formula & space group & system & functional & mean atomic volume [Å^3/atom] \\
\hline
ZrW5N6 & P-31m & uniaxial [1-100] strain of -0.5% & PBE & 10 \\